{"formula": "wurtzite GaN", "case": "Pd_Ga, charge -1, spin 1, about Cs symmetry, nucleus: Ga with 4 N at 1.90 to 1.96 Å, 3.24 Å from the atom with the most spin, mean of 2 alike", "xc": "PBEsol on HSE06 geometries", "remark": "the isotropic part lacks core polarization", "isotropic hf interaction constant a of ⁶⁹Ga [MHz]": -14.9, "⁶⁹Ga anisotropic hyperfine parameter b (A∥ = a + 2b) [MHz]": 0.62}
{"formula": "cubic GaAs", "case": "(Si_As + Ga_As) complex, charge 0, spin 1/2, about C1 symmetry, nucleus: Ga with 3 Ga at 2.39 to 2.52 Å, part of the defect and with the most spin", "xc": "DD-PBE0 on HSE06 geometries", "remark": "sensitive to the k-mesh; rough, as it's sensitive to the k-mesh; the isotropic part lacks core polarization", "isotropic hf interaction constant a of ⁶⁹Ga [MHz]": -67.7, "⁶⁹Ga anisotropic hyperfine parameter b (A∥ = a + 2b) [MHz]": 67.6}
{"formula": "β-Ga2O3", "case": "(V_Ga + Be_Ga) complex, charge -1, spin 1/2, on the Ga site with 4 O at a mean 1.84 Å and the Ga site with 6 O at a mean 2.00 Å, about C1 symmetry, nucleus: Ga with 5 O at 1.87 to 1.99 Å, part of the defect, 3.3 Å from the atom with the most spin", "xc": "PBEsol on HSE06 geometries", "remark": "this charge is never the stable one; the ground state is unsure; the isotropic part lacks core polarization", "isotropic hf interaction constant a of ⁶⁹Ga [MHz]": -6.45, "⁶⁹Ga anisotropic hyperfine parameter b (A∥ = a + 2b) [MHz]": 0.27}